Computed values

crystal	space group	system	method	result
1T-CoTe₂	-	-	DFT (r2SCAN)	bulk resistivity × MFP, c direction 30.79 10⁻¹⁶ Ω m²
BePbSb₂	#122	+2% biaxial strain in the (100) plane, other dimensions held	DFT (PBEsol)	lowest Γ-point phonon frequency excluding acoustic modes (imaginary reported as negative) 42.86 1/cm